With DFT (r2SCAN), we obtain for rhombohedral BaTa$_2$As$_2$O$_{11}$ in R-3m (-1.2% isotropic strain within the (11-20) plane) a volume of 15.3 Å³ per atom.
With HISS+SOC, we obtain for tetragonal CsRbOsO$_4$ in I-4 a volume of 27.3 Å³ per atom.
With rev-vdW-DF2, we obtain for monoclinic K$_2$PbBr$_4$ in C2/m (remark: doubtful: it relaxed to a cell whose proportions differ from the given one's by over 8%) a volume of 35.6 Å³ per atom.
With DFT (r2SCAN), we obtain for hexagonal ZrTaSi in P-62m a volume of 17.9 Å³ per atom.